Computed values

Task: estimate the r2SCAN result for Ga$_{2}$Rh$_{9}$W (No. 123).
Answer: Ga 4p orbital occupancy per atom 2.1 and Ga 4p-band center vs. E$_{F}$ (occupied states) -3.88 eV